Calculated properties

Within r2SCAN, the (2 0 -3) surface plane of Mg2AsI6Br (C2/m, monoclinic) is found to have a surface energy of 0.10 J/m².
The (0 0 1) surface plane of TlKS (Pnma, orthorhombic) was studied in PBEsol, where its surface energy equals 0.22 J/m².
Within r²SCAN+rVV10, the (100) surface of BeCd2ZnAs8 (C222) is found to have a surface energy of 0.54 J/m².
Within r2SCAN, the (0 0 1) surface plane of Sc2LiF7 (I-4m2, tetragonal) is found to have a surface energy of 0.35 J/m².
Within r2SCAN, the (1 0 1) surface plane of Si5C2N4 (Cm, monoclinic) is found to have a surface energy of 2.79 J/m².
Within r2SCAN, the (211) surface of LiY2Mg2AlB12 (Pmm2) is found to have a surface energy of 1.91 J/m².
The (1 1 3) surface plane of W4Ta5B2 (P4/mbm, tetragonal) was studied in r2SCAN, where its surface energy equals 3.29 J/m².
Within r2SCAN, the (101) surface of LaBiS (P4/nmm) is found to have a surface energy of 0.45 J/m².
The (1 0 2) surface plane of BiMg2NaSe (P21/c, monoclinic) was studied in r²SCAN+rVV10, where its surface energy equals 0.44 J/m².
The (1 0 0) surface plane of CaLi2B3 (Cmcm, orthorhombic) was studied in r²SCAN+rVV10, where its surface energy equals 0.88 J/m².
The (1 1 0) surface plane of Ga4Tl2Te9 (P4/m, tetragonal) was studied in r2SCAN, where its surface energy equals 0.15 J/m².
The (100) surface of Ba2Si3O8 (P21) was studied in r2SCAN, where its surface energy equals 0.81 J/m².
The (11-21) surface of Ti3Ru3P2S (P-6) was studied in r²SCAN+rVV10, where its surface energy equals 1.88 J/m².
Within r2SCAN, the (0 0 1) surface plane of Bi3BaO4SeI (Pm, monoclinic) is found to have a surface energy of 0.26 J/m².
Within r2SCAN, the (710) surface of V3W6Mo2 (C2/m) is found to have a surface energy of 3.47 J/m².
The (1 3 1) surface plane of Zr3Sc2N6 (C2/m, monoclinic) was studied in r2SCAN, where its surface energy equals 1.29 J/m².
The (01-12) surface plane of tantalum carbide (TaC) (R-3m, rhombohedral) was studied in r2SCAN, where its surface energy equals 2.33 J/m². Experimentally, TaC (phase not stated) has a mean surface energy of 1.29 J/m² (1373 K).
The (01-18) surface plane of Bi2LaTe4I (R3m, rhombohedral) was studied in r²SCAN+rVV10, where its surface energy equals 0.47 J/m².
Within r²SCAN+rVV10, the (1 0 0) surface plane of Bi2HgAgBa3K (Pmm2, orthorhombic) (remark: may be polar) is found to have a surface energy of 0.54 J/m².
The (1 1 0) surface plane of AlInBeSiAs4 (I-4, tetragonal) was studied in r²SCAN+rVV10 (remark: may be polar), where its surface energy equals 1.00 J/m².
The (1 0 0) surface plane of Tb2O7Se2 (P42/ncm, tetragonal) was studied in r2SCAN, where its surface energy equals 0.57 J/m².
The (10-10) surface plane of AlBiTeO6 (P-31c, trigonal) was studied in r2SCAN, where its surface energy equals 1.02 J/m².
The (-1 1 2) surface plane of Hf3CeO8 (P-1, triclinic) was studied in r2SCAN, where its surface energy equals 1.19 J/m².
The (11-21) surface plane of Ta4Sr3KO12 (P-6m2, hexagonal) was studied in r2SCAN, where its surface energy equals 0.80 J/m².
Within PBEsol, the (111) surface of Al3Si (Pm-3m) is found to have a surface energy of 0.83 J/m².
Within r2SCAN, the (1 1 3) surface plane of GaNbSi (Fdd2, orthorhombic) is found to have a surface energy of 1.88 J/m².
The (10-11) surface plane of TiNiTe2 (P-3m1, trigonal) was studied in r2SCAN, where its surface energy equals 0.29 J/m².
The (0 0 1) surface plane of ZnN2O2F4 (C2/m, monoclinic) was studied in r²SCAN+rVV10, where its surface energy equals 0.34 J/m².
The (001) surface of CsGaSBr2 (P-1) was studied in r2SCAN, where its surface energy equals 0.07 J/m².
Within r2SCAN, the (001) surface of CdTiO3 (Pnma) is found to have a surface energy of 1.07 J/m².
Within r2SCAN, the (1 0 0) surface plane of OsRuZrSi (P4/nmm, tetragonal) is found to have a surface energy of 2.21 J/m².
The (1 1 0) surface plane of Re3NbTa4 (P4/mmm, tetragonal) was studied in PBEsol, where its surface energy equals 3.23 J/m².